Simulation summary

compound & symmetry & case & theory & remark & result \\
\hline
sapphire (Al2O3) & - & point defect In_{Al}, total spin moment of 1 μB in the +1 charge state and 0 μB in the 0 charge state & DD-r2SCAN & from an extrapolated curve; such barriers missed their lab check, and real ones can be far lower & classical thermal barrier for hole capture from the 1D configuration-coordinate model, starting charge state 0 0.00 eV; E_b (Marcus), hole capture, q = 0 0.01 eV \\
alpha-quartz SiO2 & - & P_{Si}–B_{Si} complex, total magnetic moment 1 μB for q = -1 and 0 μB for q = -2, metastable configuration at q = -2 & HSE06 & one charge is never the lowest (negative U); the pair isn't bound at some charges; such barriers missed their lab check, and real ones can be far lower & classical electron capture barrier at charge -1 from the configuration coordinate diagram 0.10 eV; electron capture barrier from Marcus theory (initial charge state -1) 0.07 eV; E_b (Marcus), hole capture, q = -2 1.85 eV \\
4H-SiC & P63mc & Cl on C's site next to a vacancy of Si, on the hexagonal site of Si and the quasi-cubic site of C, net spin 1 μB at charge +2 and 2 μB at charge +1 & DD-r2SCAN & the spin is unsure; may be a broken-symmetry spin state; such barriers missed their lab check, and real ones can be far lower & classical thermal barrier for hole capture from the 1D configuration-coordinate model, starting charge state +1 0.32 eV; E_b (Marcus), hole capture, q = +1 0.43 eV \\
monoclinic HfO2 & P21/c & W on Hf's site next to a vacancy of O, on the O site with 3 Hf neighbours at a mean 2.08 Å, net spin 1 μB at charge +3 and 2 μB at charge +2 & HSE06 & the spin is unsure; the pair isn't bound at some charges; the host also self-traps holes; such barriers missed their lab check, and real ones can be far lower & classical thermal barrier for hole capture from the 1D configuration-coordinate model, starting charge state +2 0.86 eV; E_b (Marcus), hole capture, q = +2 0.81 eV \\
bixbyite In2O3 & - & O_{i}–H_{i} complex, total magnetic moment 1 μB for q = +2 and 0 μB for q = +1, metastable configuration at q = +1 & HSE06 & the pair isn't bound at some charges; the host also self-traps holes; from an extrapolated curve; such barriers missed their lab check, and real ones can be far lower & classical thermal barrier for hole capture from the 1D configuration-coordinate model, starting charge state +1 0.07 eV; E_b (Marcus), hole capture, q = +1 0.08 eV \\
monoclinic ZrO2 & #14 & point defect Ir_{Zr}, total spin moment of 1 μB in the 0 charge state and 0 μB in the -1 charge state & r2SCAN & the host also self-traps holes; from an extrapolated curve; such barriers missed their lab check, and real ones can be far lower & classical thermal barrier for hole capture from the 1D configuration-coordinate model, starting charge state -1 0.59 eV \\
cubic Y2O3 & Ia-3 & Al on Y's site, on the Y site with 6 O neighbours at a mean 2.28 Å, net spin 0 μB at charge 0 and 1 μB at charge -1 & r2SCAN & the carrier changes its orbital on the way; from an extrapolated curve; such barriers missed their lab check, and real ones can be far lower & classical electron capture barrier at charge 0 from the configuration coordinate diagram 0.20 eV; electron capture barrier from Marcus theory (initial charge state 0) 0.21 eV \\
beta-Si3N4 & - & Ge_{Si}–C_{Si} complex, total magnetic moment 0 μB for q = -2 and 1 μB for q = -3, metastable configuration at q = -2 & HSE06 & one charge is never the lowest (negative U); one vibration describes it poorly; such barriers missed their lab check, and real ones can be far lower & classical electron capture barrier at charge -2 from the configuration coordinate diagram 0.93 eV \\
AlN & - & V_{Al}–Ca_{Al} complex, total spin moment of 1 μB in the +1 charge state and 0 μB in the 0 charge state & HISS & the same atoms are lower as another defect; from an extrapolated curve; such barriers missed their lab check, and real ones can be far lower & classical thermal barrier for hole capture from the 1D configuration-coordinate model, starting charge state 0 0.37 eV \\
GaN & - & P_{N}–Ca_{Ga} complex, total magnetic moment 0 μB for q = +3 and 1 μB for q = +2, metastable configuration at q = +3 & HSE06 & it has rearranged away from the named sites; one charge is never the lowest (negative U); the same atoms are lower as another defect; such barriers missed their lab check, and real ones can be far lower & classical thermal barrier for hole capture from the 1D configuration-coordinate model, starting charge state +2 0.08 eV; E_b (Marcus), hole capture, q = +2 0.08 eV \\
monoclinic Ga2O3 & - & H_{i}–V_{Ga} complex, 4-coordinate Ga site, mean Ga–O bond length 1.84 Å, spin-only moments 2 μB (charge 0) and 1 μB (charge -1), charge 0 in a higher-lying local minimum & r2SCAN & one charge is never the lowest (negative U); the spin is unsure; from an extrapolated curve; such barriers missed their lab check, and real ones can be far lower & classical electron capture barrier at charge 0 from the configuration coordinate diagram 0.65 eV; electron capture barrier from Marcus theory (initial charge state 0) 0.94 eV \\
anatase (TiO2) & - & point defect Y_{Ti}, total spin moment of 2 μB in the +1 charge state and 1 μB in the 0 charge state & DD-r2SCAN & the same atoms are lower as another defect; the host also self-traps holes; from an extrapolated curve; such barriers missed their lab check, and real ones can be far lower & classical thermal barrier for hole capture from the 1D configuration-coordinate model, starting charge state 0 0.02 eV; E_b (Marcus), hole capture, q = 0 0.02 eV \\
Si2N2O & #36 & point defect Mn_{Si}, total spin moment of 3 μB in the 0 charge state and 4 μB in the -1 charge state & HSE06 & from an extrapolated curve; such barriers missed their lab check, and real ones can be far lower & classical thermal barrier for hole capture from the 1D configuration-coordinate model, starting charge state -1 0.48 eV \\
HfZrO4 & Pc & vacancy of Hf, net spin 0 μB at charge 0 and 1 μB at charge -1 & DD-r2SCAN & the same atoms are lower as another defect; a lower electronic state was found; the carrier changes its orbital on the way; one vibration describes it poorly; the host also self-traps holes; such barriers missed their lab check, and real ones can be far lower & classical thermal barrier for hole capture from the 1D configuration-coordinate model, starting charge state -1 0.33 eV; E_b (Marcus), hole capture, q = -1 0.19 eV \\
ZnO & - & V_{O}–Cu_{Zn} complex, total spin moment of 0 μB in the +1 charge state and 1 μB in the 0 charge state & HISS & a lower electronic state was found; one charge is never the lowest (negative U); one vibration describes it poorly; the carrier changes its orbital on the way; such barriers missed their lab check, and real ones can be far lower & classical thermal barrier for hole capture from the 1D configuration-coordinate model, starting charge state 0 0.00 eV \\
MgO & - & point defect Co_{Mg}, total spin moment of 1 μB in the +2 charge state and 0 μB in the +1 charge state & HSE06 & the spin is unsure; such barriers missed their lab check, and real ones can be far lower & classical thermal barrier for hole capture from the 1D configuration-coordinate model, starting charge state +1 0.06 eV; E_b (Marcus), hole capture, q = +1 0.07 eV \\